Task: estimate the r2SCAN result for a-SiTaOxNy (Si:Ta = 55:45, O:N = 61:39) (remark: a learned potential made the glass).
Answer: formation energy -2.087 eV/atom

Task: estimate the r2SCAN+D3 result for a-Ge0.1Si0.07Sb0.1Se0.73 (remark: a learned potential made the glass).
Answer: formation energy -0.168 eV/atom